Simulation summary

Calculations on Mg2HgO3 (P-1) with r²SCAN+rVV10 yield a formation energy of -2.11 eV/atom.
Calculations on Ba2LuO3(O2) (Pmn21) with DFT-r2SCAN yield a formation energy of -2.67 eV/atom.
With DFT-r2SCAN, we obtain for magnesium metasilicate (MgSiO3) (P2_1/c) a formation energy of -2.84 eV/atom. Measurements on MgSiO3 (enstatite, Pbca) find a formation enthalpy of -1547.8 kJ/mol (298 K).
Calculations on the yttrium carbide Y5C (C2/m) with DFT-r2SCAN yield a formation energy of -0.16 eV/atom.
Calculations on SbAsS3 (P2_1/c) with DFT-r2SCAN yield a formation energy of -0.22 eV/atom.
With r²SCAN+rVV10, we obtain for Mg2S2O4 (P2_1/c) a formation energy of -1.99 eV/atom.
With DFT-r2SCAN, we obtain for the Sc-Mn-Ni compound Sc6MnNi (P2_1/m) a formation energy of -0.10 eV/atom.
Calculations on Sr2Ge2Si (Cmmm) with DFT-r2SCAN yield a formation energy of -0.56 eV/atom.